Au (space group Fm$\bar{3}$m, cubic), free-standing 0.55 nm diameter [110] nanowire, periodic cell containing 4 atoms / r²SCAN (remark: this method missed its lab check on elements' work functions) / work function: 5.26 eV
initially bare Ru(0001), after adsorbing 1.3 N per nm², 0.76 nm² cell / RPBE//r2SCAN+rVV10 (remark: r2SCAN+rVV10 missed its lab check on level shifts) / work function: 4.91 eV / change in work function from the unmodified surface: 0.11 eV